Calculated properties

With r2SCAN, we obtain for V_O near the a-HfO$_2$/a-InGaZn$_4$O$_7$ interface (within a-HfO$_2$, 4.3 Å beyond interface 2, first shell of 4 Hf) (remark: one site in one model; shallow levels aren't counted; a lower structure may be missing) a most stable charge state over the full E$_F$ range of the a-InGaZn$_4$O$_7$ bandgap of 2 e. With r2SCAN ΔSCF, we obtain for an O atom (neighbours Ga at 1.90 Å (which has 4 O), Zn at 2.00 Å (4 O), In at 2.21 Å (5 O), In at 2.51 Å (5 O); 2.5 Å from the defect) at interstitial H (charge -1; as H on metal; nearest metals Ga at 1.6 Å, Ga at 2.0 Å, Ga at 2.8 Å, Zn at 3.3 Å and In at 3.4 Å) in amorphous InGaZnO4 of low density (4.75 g/cm³) (remark: not checked against measurements; a learned potential made the glass; usually not the lowest form at this charge; without the cell's charged background, about 0.2 eV higher per unit of positive charge) an O 1s core-level shift (CLS) from the mean O binding energy in the pristine film of -0.10 eV.